{"compound": "La₉Co₂Sn₃", "space_group": "P3̄m1, No. 164", "system": "neutral vacant tin site (site 1 of 2), 28-atom supercell, referenced to the pure elements", "method": "SG4", "remark": "doubtful: it includes the strain energy of another functional's geometry", "defect formation enthalpy ΔHf [eV]": 3.72}
{"compound": "CaLaCd₂", "space_group": "Fm3̄m, No. 225", "method": "AM05", "DOS near EF (about ±0.4 eV) [states/eV per atom]": 0.694}